Computed values

Calculations on CaPt2Sn [P6_3/mmc] with DFT (r2SCAN) yield a plasma frequency of 5.66 eV, a rms Fermi velocity of 6.79 ×10⁵ m/s, a resistivity times mean free path of 11.6 ×10⁻¹⁶ Ω m², a lowest plasma frequency of 4.48 eV, a highest plasma frequency of 6.16 eV and a resistivity times mean free path along best axis of 10.1 ×10⁻¹⁶ Ω m².
With DFT (r2SCAN), we obtain for CoSi2U [Cmcm] a plasma frequency of 2.39 eV, a rms Fermi velocity of 2.43 ×10⁵ m/s, a resistivity times mean free path of 21.9 ×10⁻¹⁶ Ω m², a lowest plasma frequency of 1.63 eV, a highest plasma frequency of 3.12 eV and a resistivity times mean free path along best axis of 12.6 ×10⁻¹⁶ Ω m².
With DFT (r2SCAN), we obtain for IrPtTi6 [Pm-3] a plasma frequency of 3.18 eV, a rms Fermi velocity of 2.84 ×10⁵ m/s, a resistivity times mean free path of 14.6 ×10⁻¹⁶ Ω m² and a spin polarisation of current of 13 %.
With DFT (r2SCAN), we obtain for CNS2Sc4 [P2/m] a plasma frequency of 3.98 eV, a rms Fermi velocity of 6.12 ×10⁵ m/s, a resistivity times mean free path of 19.4 ×10⁻¹⁶ Ω m², a lowest plasma frequency of 3.49 eV, a highest plasma frequency of 4.25 eV and a resistivity times mean free path along best axis of 17.7 ×10⁻¹⁶ Ω m².
Calculations on CuIn4Ir [I4/mcm] with DFT (r2SCAN) yield a plasma frequency of 4.81 eV, a rms Fermi velocity of 6.24 ×10⁵ m/s, a resistivity times mean free path of 14.2 ×10⁻¹⁶ Ω m², a lowest plasma frequency of 4.24 eV, a highest plasma frequency of 5.07 eV and a resistivity times mean free path along best axis of 13.1 ×10⁻¹⁶ Ω m².
With DFT (r2SCAN), we obtain for Cu8GaGe2 [Immm] a plasma frequency of 6.05 eV, a rms Fermi velocity of 8.20 ×10⁵ m/s, a resistivity times mean free path of 11.8 ×10⁻¹⁶ Ω m², a lowest plasma frequency of 5.48 eV, a highest plasma frequency of 6.79 eV and a resistivity times mean free path along best axis of 9.48 ×10⁻¹⁶ Ω m².
Calculations on Rh4Ir5 [I4/mmm] with DFT (r2SCAN) yield a plasma frequency of 7.84 eV, a rms Fermi velocity of 5.78 ×10⁵ m/s, a resistivity times mean free path of 4.99 ×10⁻¹⁶ Ω m², a lowest plasma frequency of 7.83 eV, a highest plasma frequency of 7.85 eV and a resistivity times mean free path along best axis of 4.90 ×10⁻¹⁶ Ω m².
Calculations on Pt2Sr3Zn3 [Cmcm] with DFT (r2SCAN) yield a plasma frequency of 3.06 eV, a rms Fermi velocity of 4.23 ×10⁵ m/s, a resistivity times mean free path of 24.1 ×10⁻¹⁶ Ω m², a lowest plasma frequency of 2.32 eV, a highest plasma frequency of 3.57 eV and a resistivity times mean free path along best axis of 19.0 ×10⁻¹⁶ Ω m².
With DFT (r2SCAN), we obtain for InScSn [P2_1/c] a plasma frequency of 3.20 eV, a rms Fermi velocity of 5.11 ×10⁵ m/s, a resistivity times mean free path of 26.6 ×10⁻¹⁶ Ω m², a lowest plasma frequency of 2.94 eV, a highest plasma frequency of 3.53 eV and a resistivity times mean free path along best axis of 21.9 ×10⁻¹⁶ Ω m².
Calculations on As4Ru6Y [P-6m2] with DFT (r2SCAN) yield a plasma frequency of 2.89 eV, a rms Fermi velocity of 3.39 ×10⁵ m/s, a resistivity times mean free path of 21.5 ×10⁻¹⁶ Ω m², a lowest plasma frequency of 2.26 eV, a highest plasma frequency of 3.86 eV and a resistivity times mean free path along best axis of 11.8 ×10⁻¹⁶ Ω m².
With DFT (r2SCAN), we obtain for Ag5Au2Ga2 [C2/m] a plasma frequency of 6.90 eV, a rms Fermi velocity of 10.6 ×10⁵ m/s, a resistivity times mean free path of 11.4 ×10⁻¹⁶ Ω m², a lowest plasma frequency of 5.83 eV, a highest plasma frequency of 7.81 eV and a resistivity times mean free path along best axis of 9.20 ×10⁻¹⁶ Ω m².
With DFT (r2SCAN), we obtain for MnP-type AsRu a plasma frequency of 1.90 eV, a rms Fermi velocity of 3.49 ×10⁵ m/s, a resistivity times mean free path of 53.6 ×10⁻¹⁶ Ω m², a lowest plasma frequency of 1.55 eV, a highest plasma frequency of 2.26 eV and a resistivity times mean free path along best axis of 44.3 ×10⁻¹⁶ Ω m².
Calculations on La4P3Te [P6_3/mmc] with r2SCAN+rVV10 yield a plasma frequency of 2.46 eV, a rms Fermi velocity of 5.26 ×10⁵ m/s, a resistivity times mean free path of 44.5 ×10⁻¹⁶ Ω m², a lowest plasma frequency of 0.80 eV, a highest plasma frequency of 2.96 eV and a resistivity times mean free path along best axis of 31.5 ×10⁻¹⁶ Ω m².
With DFT (r2SCAN), we obtain for AgRhF5 [C2/c] a plasma frequency of 0.80 eV, a rms Fermi velocity of 1.15 ×10⁵ m/s, a resistivity times mean free path of 94.8 ×10⁻¹⁶ Ω m², a lowest plasma frequency of 0.36 eV, a highest plasma frequency of 1.19 eV and a resistivity times mean free path along best axis of 45.1 ×10⁻¹⁶ Ω m².
With DFT (r2SCAN), we obtain for Sc2Mg6Zr [P6/mmm] a plasma frequency of 4.21 eV, a rms Fermi velocity of 4.28 ×10⁵ m/s, a resistivity times mean free path of 12.9 ×10⁻¹⁶ Ω m², a lowest plasma frequency of 3.36 eV, a highest plasma frequency of 5.52 eV and a resistivity times mean free path along best axis of 7.26 ×10⁻¹⁶ Ω m².
With DFT (r2SCAN), we obtain for CoGeIrZn [F-43m] a plasma frequency of 4.94 eV, a rms Fermi velocity of 6.50 ×10⁵ m/s and a resistivity times mean free path of 13.6 ×10⁻¹⁶ Ω m².